A 2D slab of Al<sub>5</sub>InSe<sub>4</sub>S<sub>2</sub> was studied in PET-OMAD-S (machine-learned potential), where its ΔE<sub>f</sub> equals -0.7 eV per atom.
A 2D slab of Mg<sub>3</sub>ICl<sub>5</sub> [No. 157] (layer number N = 1) was studied in r2SCAN+rVV10, where its ΔE<sub>f</sub> equals -2.0 eV per atom.
NbMoW<sub>2</sub>Te<sub>8</sub> [No. 6] was studied in r2SCAN+D3(BJ)-ATM (remark: doubtful: it includes the strain energy of another functional's geometry), where its ΔE<sub>f</sub> equals -0.2 eV per atom.
Within r2SCAN+D3(BJ)-ATM, a 2D slab of Bi<sub>3</sub>SbTe<sub>6</sub> [No. 8] (layer number N = 1) (remark: doubtful: it includes the strain energy of another functional's geometry) is found to have a ΔE<sub>f</sub> of -0.2 eV per atom.
Within SevenNet-l3i5 (machine-learned potential), a 2D slab of 3R-tungsten disulphide (layer number N = 1) (remark: doubtful: it includes the strain energy of another functional's geometry) is found to have a ΔE<sub>f</sub> of -0.8 eV per atom.
Within r2SCAN, Ge<sub>2</sub>Sc<sub>2</sub>SeTe<sub>4</sub> [No. 8] is found to have a ΔE<sub>f</sub> of -0.8 eV per atom.
Within PET-OMat-S (machine-learned potential), TaWS<sub>4</sub> [No. 8] (remark: doubtful: it includes the strain energy of another functional's geometry) is found to have a ΔE<sub>f</sub> of -0.9 eV per atom.
Cd6Te3SSe2 [Cm] was studied in SevenNet-l3i5 (machine-learned potential), where its ΔE<sub>f</sub> equals -0.5 eV per atom.
ordered PbHf<sub>0.5</sub>Zr<sub>0.5</sub>S<sub>3</sub> [No. 26] was studied in WC (remark: doubtful: it includes the strain energy of another functional's geometry), where its ΔE<sub>f</sub> equals -1.2 eV per atom.
fluorite-type PtIn<sub>2</sub> was studied in PBE (remark: doubtful: it includes the strain energy of another functional's geometry), where its ΔE<sub>f</sub> equals -0.4 eV per atom.
delafossite PdCoO2 [R-3m] was studied in PBEsol, where its ΔE<sub>f</sub> equals -0.9 eV per atom.
Within PBE, Nb<sub>2</sub>RuWO<sub>8</sub> [No. 2] is found to have a ΔE<sub>f</sub> of -1.9 eV per atom.
Ga3Se2S [Cm] was studied in LDA (remark: doubtful: it includes the strain energy of another functional's geometry), where its ΔE<sub>f</sub> equals -0.6 eV per atom.
ZnSnS<sub>3</sub> [No. 161] was studied in PBE+D3(BJ), where its ΔE<sub>f</sub> equals -0.5 eV per atom.
TiMoC [No. 119] was studied in LDA (remark: doubtful: it includes the strain energy of another functional's geometry), where its ΔE<sub>f</sub> equals -0.4 eV per atom.
Fe<sub>3</sub>Co<sub>2</sub> [No. 166] was studied in BLYP (remark: doubtful: it includes the strain energy of another functional's geometry), where its ΔE<sub>f</sub> equals 0.0 eV per atom.
ZrFe6Ge6 [P6/mmm] was studied in PBEsol, where its ΔE<sub>f</sub> equals -0.3 eV per atom.
Within PET-OMat-S (machine-learned potential), Sc<sub>2</sub>AlN<sub>3</sub> [No. 11] is found to have a ΔE<sub>f</sub> of -1.7 eV per atom.
Within PBE, ordered In<sub>0.5</sub>Ga<sub>0.5</sub>AlO<sub>3</sub> [No. 8] (remark: doubtful: it includes the strain energy of another functional's geometry) is found to have a ΔE<sub>f</sub> of -2.2 eV per atom.
Within PBE, ordered IrAl<sub>0.75</sub>Ga<sub>0.25</sub> [No. 229] (remark: doubtful: it includes the strain energy of another functional's geometry) is found to have a ΔE<sub>f</sub> of -0.8 eV per atom.
Ag<sub>4</sub>AuCuSn<sub>6</sub> [No. 148] was studied in PET-OMAD-S (machine-learned potential), where its ΔE<sub>f</sub> equals 0.0 eV per atom.
A 2D slab of Pb<sub>3</sub>SiC<sub>2</sub> [No. 156] (layer number N = 1) was studied in PET-OMat-S (machine-learned potential) (remark: doubtful: it includes the strain energy of another functional's geometry), where its ΔE<sub>f</sub> equals 0.8 eV per atom.
Within PBE, Rb4PdPtCl8 [I4/mmm] (remark: doubtful: it includes the strain energy of another functional's geometry) is found to have a ΔE<sub>f</sub> of -1.4 eV per atom.
Within PBE, SnGe<sub>2</sub> [No. 12] is found to have a ΔE<sub>f</sub> of 0.0 eV per atom.